| formula | system | functional | result |
|---|---|---|---|
| second intermediate in the aqueous cleavage of the Ge-Ge bond of GeH2F-GeH3 (a cluster model of germanium) by OH⁻ | 3 further explicit waters, etchant at 1 mol/L, associative path; at this point: with the bond broken and a new group on the center | ωB97M-V/SMD//B3LYP-D4 | intrinsic atomic orbital charge on the central Ge 1.24 e; intrinsic atomic orbital charge on the leaving Ge -0.38 e; Ge-O Wiberg bond order (new bond) 0.81 |
| second transition state in the aqueous oxidation of the Ge-Si bond of Ge(SiH3)(OH)2-SiH3 (a cluster model of SiGe) by H2O2 with F⁻ | 3 further explicit waters, etchant at 1 mol/L, its parts already together, multistep oxidation; at this point: Si-O forms, Ge-Si breaks and H transfer | ωB97M-V/SMD//B3LYP-D4 | intrinsic atomic orbital charge on the central Ge 0.37 e; intrinsic atomic orbital charge on the leaving Si 1.08 e |
| transition state in the aqueous cleavage of the Ge-Si bond of Ge(SiH3)2F-SiH3 (a cluster model of SiGe) by F⁻ | 3 further explicit waters, etchant at 1 mol/L, direct path with no adduct; at this point: Ge-F forms, Ge-O forms, Ge-Si breaks and H transfer | ωB97M-V/SMD//B3LYP-D4 | intrinsic atomic orbital charge on the central Ge 0.93 e; intrinsic atomic orbital charge on the leaving Si -0.08 e |
| second intermediate in the aqueous cleavage of the Ge-Sn bond of GeF3-SnH3 (a cluster model of GeSn) by water | 3 further explicit waters, in pure water, associative path; at this point: with the bond broken and a new group on the center | ωB97M-V/SMD//B3LYP-D4 | intrinsic atomic orbital charge on the central Ge 1.89 e; intrinsic atomic orbital charge on the leaving Sn -0.06 e |
| third transition state in the aqueous cleavage of the Ge-Si bond of Ge(SiH3)(OH)2-SiH3 (a cluster model of SiGe) by water (helped by NH3) | 3 further explicit waters, etchant at 1 mol/L, associative path; at this point: H transfer | ωB97M-V/SMD//B3LYP-D4 | intrinsic atomic orbital charge on the central Ge 1.29 e; intrinsic atomic orbital charge on the leaving Si -0.04 e |
| fourth transition state in the aqueous cleavage of the Ge-Ge bond of GeH(OH)2-GeH3 (a cluster model of germanium) by F⁻ | 3 further explicit waters, etchant at 1 mol/L, associative path; at this point: H transfer | ωB97M-V/SMD//B3LYP-D4 | intrinsic atomic orbital charge on the central Ge 1.50 e; intrinsic atomic orbital charge on the leaving Ge -0.12 e |
| intermediate in the aqueous cleavage of the Ge-Si bond of Ge(SiH3)(OH)2-SiH3 (a cluster model of SiGe) by water (helped by H3PO4) | 3 further explicit waters, etchant at 1 mol/L, direct path with no adduct; at this point: with the bond broken and a new group on the center | ωB97M-V/SMD//B3LYP-D4 | intrinsic atomic orbital charge on the central Ge 1.33 e; intrinsic atomic orbital charge on the leaving Si -0.25 e |
| second intermediate in the aqueous cleavage of the Ge-Si bond of Ge(OH)2F-SiH3 (a cluster model of SiGe) by F⁻ | 3 further explicit waters, etchant at 1 mol/L, associative path; at this point: with the bond broken and a new group on the center | ωB97M-V/SMD//B3LYP-D4 | intrinsic atomic orbital charge on the central Ge 1.88 e; intrinsic atomic orbital charge on the leaving Si -0.20 e |